Task: estimate the r2SCAN meta-GGA result for Na2Zn9Al8 intermetallic (space group No. 194).
Answer: mean interband contribution to Im ε between 800 and 2500 nm 86.5, ⟨σ_abs⟩/V over the 700–1350 nm band for a small sphere in H₂O 1.8 μm² per μm³ and ⟨σ_abs⟩/V over the 400–700 nm band for a small sphere in H₂O 6.0 μm² per μm³

Q: What does r2SCAN meta-GGA give for the (10-14) face of ScIn(BO3)2 (space group No. 148)?
A: The surface energy γ is 0.94 J/m2.

Q: What does r2SCAN+rVV10 give for Tl2CdSiTe4 (space group No. 121)?
A: The E_form is -0.35 eV/atom.

Task: estimate the r2SCAN+rVV10 result for Ba2Sr4Er3Nb3O18 (space group C2/m).
Answer: E_form -3.48 eV/atom

Q: What does r2SCAN meta-GGA give for Tc5Si3 (technetium silicide) (space group No. 123) (spin-orbit: if heavy)?
A: The α²F-weighted log-average phonon energy from r2SCAN, including any correction for SOC is 22.3 meV, the intrinsic London penetration depth from r²SCAN, with any correction for spin-orbit coupling is 46 nm, the intrinsic coherence length ξ_0 (r²SCAN, SOC-corrected where applicable) is 286 nm, the relative spread of the superconducting gap over the Fermi surface (r2SCAN, with any SOC correction) is 169 % and the λ⟨ω²⟩ (r2SCAN, with any SOC correction) is 340 meV².

Task: estimate the r2SCAN+U result for MgNiO3 (space group R-3).
Answer: computed band gap E_g 1.90 eV

Q: What does r2SCAN meta-GGA give for LuBiTeO6 (space group P212121)?
A: The E_form is -1.98 eV/atom.

Task: estimate the r2SCAN meta-GGA result for CaY3Sc4Te8 (calcium yttrium scandium telluride) (space group No. 166).
Answer: ratio of the second-largest to the largest principal plasma energy 1, planar-surface α_s 51 %, T_vis (daylight, 10 nm thick film) 84 %, localised surface plasmon Q factor (−ε_1/ε_2) for 633 nm light 0.24, R at 633 nm 28 % and reflectance difference between polarizations at 633 nm 12 points

Q: What does r2SCAN+rVV10 give for Bi7Te (bismuth telluride) (space group No. 12)?
A: The average volume per atom is 35.3 Å^3/atom.

Task: estimate the harmonic phonons in HSE06 (as a correction to r2SCAN's) result for MgPd3O6 (magnesium palladium oxide) (space group No. 65) (element: Mg).
Answer: per-axis RMS thermal displacement of Mg atoms at 0 K from HSE06 0.059 Å and per-axis RMS thermal displacement of Mg atoms at 298 K from HSE06 0.096 Å

Task: estimate the r2SCAN+rVV10 result for Ba2PdCu intermetallic (space group No. 194).
Answer: average volume per atom 36.1 Å^3/atom

Q: What does r2SCAN+U give for YBi3Mn4O14 (space group R32)?
A: The maximum local magnetic moment is 2.71 Bohr magnetons, the net magnetization is 0.00 T and the lowest energy among non-FM spin configurations, referenced to FM is -5.2 meV per magnetic atom.

Q: What does r2SCAN, harmonic give for Na2W2O7 (sodium tungsten oxide) (space group No. 46)?
A: The lowest Γ-point optical phonon frequency (r2SCAN, negative if imaginary) is 65 cm⁻¹, the r2SCAN maximum zone-center phonon frequency without the nonanalytic correction is 995 cm⁻¹, the lowest cell-doubling phonon frequency (r2SCAN, negative if imaginary) is 24 cm⁻¹, the largest-magnitude imaginary frequency in the r2SCAN phonon spectrum (shown as negative, 0 if none) is 0 cm⁻¹, the highest r2SCAN phonon frequency is 998 cm⁻¹ and the average phonon frequency (r2SCAN) is 354 cm⁻¹.

Q: What does r2SCAN meta-GGA give for the (011) face of TiW3 intermetallic (space group No. 71)?
A: The surface energy γ is 3.33 J/m2.

Task: estimate the r2SCAN meta-GGA result for TlNbO3 (thallium niobium oxide) (space group No. 160).
Answer: magnetic moment 0.00 μ_B/atom

Q: What does Boltzmann equation in r2SCAN+U give for FeF4 (iron fluoride) (space group No. 15) (temperature: 300)?
A: The mean relative phonon linewidth at 300 K (BTE, r2SCAN+U) is 4.94 % and the relative contribution of phonon coherences to the lattice thermal conductivity at 300 K (BTE, r2SCAN+U) is 33.05 %.

Q: What does phonons alone in PBEsol, with the spins held in order, at 300 K give for Mn5FeBi3Sb3 (manganese iron bismuth antimonide) (space group No. 146) (remark: relaxed again to a volume 11% smaller than its try's)?
A: The intrinsic (phonon-limited) resistivity ρ at 300 K is 26.43 μΩ·cm and the phonon-limited electron MFP at 300 K is 7.4 nm.

Task: estimate the the Bethe-Salpeter equation (on r2SCAN's bands) result for AsPO4 (space group No. 146) (gap: G0W0).
Answer: S_1 exciton binding energy (BSE) 1.087 eV, splitting between the lowest singlet and the lowest bright exciton 0.000 meV, energy difference ΔE between the first non-dark singlet state and the lowest singlet state 0.000 meV, total oscillator strength per unit volume of the lowest-energy bright exciton 7.61 per nm³, lowest bright exciton oscillator strength for optimally polarised light 11.4 per nm³ and energy of the lowest singlet exciton relative to the lowest triplet 875.3 meV

Q: What does r2SCAN with the gap of HSE06, with independent particles give for TiNbO3N (space group No. 4)?
A: The film k at 532 nm is 0.00 and the Re(ñ) of the film at 532 nm is 2.87.

Q: What does r2SCAN meta-GGA give for the (100) surface of BaBi3O4SeI (space group C2/m) (another cut) (remark: perhaps lowered by a distortion)?
A: The surface energy γ is 0.23 J/m2.

Task: estimate the linear response in r2SCAN result for TiNbC2 (space group P4/mmm).
Answer: e-ph coupling parameter λ from the r²SCAN meta-GGA 0.57

Q: What does r2SCAN, intrinsic part, bands filled at 300 K give for PtPaSe (platinum protactinium selenide) (space group No. 129)?
A: The intrinsic spin Hall conductivity calculated with r²SCAN is -168 ħ/e S/cm and the r2SCAN spin Hall conductivity with spin polarization parallel to the spin current is 259 ħ/e S/cm.

Task: estimate the r2SCAN meta-GGA result for YMgHf2N4 (space group Imma).
Answer: minimum principal-axis plasma energy ħω_p,min 4.51 eV, ratio of the second-largest to the largest principal plasma energy 0.97, planar-surface α_s 51 %, T_vis (daylight, 10 nm thick film) 93 %, localised surface plasmon Q factor (−ε_1/ε_2) for 633 nm light 0.00 and R at 633 nm 5 %

Q: What does r2SCAN+rVV10 give for Sc5Bi4Te (scandium bismuth telluride) (space group No. 87)?
A: The average volume per atom is 26.4 Å^3/atom.